Calculated properties

| formula | system | theory | remark | log10 of the reactive sticking coefficient at 300 °C, neglecting site blocking by the layer |
|---|---|---|---|---|
| the reaction Si2H6* → SiH3SiH2* + H* on Ru(0001) precovered with 11.8 O per nm² | 1.02 nm² cell | harmonic transition-state theory on RPBE//rev-vdW-DF2 | any barrier to entering the layer is left out | -8.9 |
| dissociation of adsorbed MoOCl₄ into adsorbed MoOCl₃ and Cl on O-precovered Mo(110) (6.2 O atoms per nm²) | 1.12 nm² surface supercell | harmonic transition-state theory on rev-vdW-DF2 | this method missed its lab check on clean surfaces' barriers; no saddle, as the path falls straight to the products; may be too fast, as any rise to the separated fragments isn't counted | 0.0 |